We ran DFT (PBEsol) on the Zr-Li compound ZrLi (space group #129) and found that its mean density of states in a window of roughly ±0.2 eV centred on EF is 0.879 states/eV per atom and its mean Fermi speed is 2.541 10⁵ m/s.
When Zn3Si2GeN6(10-10) surface (space group #157) (slab thickness = 14.0 Å) is calculated with DFT-LDA (remark: doubtful: it includes the strain energy of another functional's geometry), the γ_surf is 1.38 J m⁻².
We ran DFT (PBEsol) on Si substituting for N (next to 6 Al) in ScAl3N4 (space group Pm-3m) (1 in 16) and found that its net spin magnetic moment per cell is 1 μ_B and its maximum atom-resolved spin moment is 0.274 μ_B.
When the (11-20) surface of NaLi5P2 (space group P3m1) (6.5 Å film) is calculated with DFT (PBEsol), the γ_surf is 0.69 J m⁻².
We ran DFT-LDA on cubic perovskite CsCdF3 (space group Pm-3m) and found that its theoretical largest energy gap near the Fermi level is 3.079 eV and its theoretical energy gap between occupied and unoccupied states is 3.079 eV.
We ran DFT (PBEsol) on the (100) surface of TaAs2 (space group C2/m) (4.1 Å film) and found that its workfunction is 5.14 eV.
When a substitutional Pd impurity at the Pt site (next to 5 In and 3 Mg) in Mg-Pt-In compound MgPt2In3 (space group #160) (1 out of 8) is calculated with DFT (PBE), the mean density of states in a window of roughly ±0.4 eV centred on EF is 0.380 states/eV per atom.
When a substitutional N impurity at the C site (site 3 of 6) in TaSi5C6 (space group #156) (1 out of 24) is calculated with r2SCAN meta-GGA, the substitution energy E_sub is -0.85 eV.